Simulation summary

AlAgY in P-62m
functional: vdW-DF3-opt1
density of electronic states g(E) within roughly 0.4 eV on either side of the Fermi level: 0.604 states/eV per atom